Simulation summary

## Nb2Co2In in P4/mbm, +3% uniaxial strain along [100]
GAM results
calculated band gap Eg: 0.00 eV